amorphous InGaZnO4, O atom (bonded to 2 In and 1 Ga; 3.39 Å from the defect) at an O vacancy (charge 0; the missing O was bonded to 3 In and 1 Zn; nearest metals Zn at 1.6 Å, In at 1.6 Å, In at 2.3 Å, In at 2.5 Å and Ga at 3.6 Å) by LAK on r2SCAN geometries (remark: such values missed their lab check; a learned potential made the glass) → ¹⁷O C_Q 4.82 MHz
O vacancy near the HfO2/SiO2/Si0.75Ge0.25(001) interface (Si0.75Ge0.25 strained to Si), 1.2 Å into the amorphous SiO2 from interface 1, the upper (001) face of Si0.75Ge0.25 against SiO2, total charge +1, reaction: among the atoms of Si-H-Si, a step that breaks Si-H and forms O-H by r2SCAN (remark: one path at one site in one model; the products have a lower arrangement; not checked against measurements) → ΔE_rxn 1.65 eV
Cu(111) (clean surface), C atom (in C5H5; bonded to H and 2 C) of the adsorbed product of the step RuCp2 → Ru(C5H5)* + C5H5*, adsorbate coverage of 1.14 per nm² by RPBE ΔSCF on r2SCAN+rVV10 geometries (remark: not checked against measurements; the product may have lower forms) → vacuum-referenced C 1s binding-energy shift (work function of the adsorbate-free surface added) vs. C bonded to H, 2 C and Ru in gas-phase bis(cyclopentadienyl)ruthenium -1.19 eV
the gas-phase dissociative ionization e⁻ + InF3(C2H4) → InF2(C2H4) + F⁺ + 2 e⁻ by ωB97M-V//ωB97X-D3(BJ) (remark: not checked against measurements) → 0 K thermochemical threshold energy 22.11 eV
surface reaction SiH(ads) → H(ads) + Si(ads) on Ni(111) by rev-vdW-DF2 (remark: not checked against measurements) → reaction energy relative to isolated adsorbed species, without coadsorbate interactions -0.17 eV
m-ZrO2(-111) surface hydroxylated with 4.5 bridge-bonded OH per nm², reaction O-H* + Ti(NMe2)4 → O-Ti(NMe2)3* + HNMe2 (first ligand exchange), in-plane supercell area 1.33 nm² by r2SCAN+rVV10 → Bader charge of the reacting H atom at the transition state 0.56 e, Bader charge of the reacting Ti atom at the transition state 2.12 e, Bader charge of the reacting N atom at the transition state -1.18 e
dissociation of gaseous Ta(OH)3 into Ta(OH)2 and OH by PBE0-D3(BJ)//ωB97X-D3(BJ) (remark: not checked against measurements; a ground state's spin is unsure) → bond dissociation energy (BDE) at 0 K 5.17 eV
a-Ga-Zn-O (Ga:Zn = 1:1) containing an H_i defect, defect charge -1, H bridging two Zn at 1.55 and 2.20 Å, H to nearest O 2.52 Å by r2SCAN (remark: a learned potential made the glass; this method's wavenumbers just missed their lab check) → largest harmonic wavenumber of the hydrogen vibrations 1786 cm⁻¹, Q_B(H) -0.40 e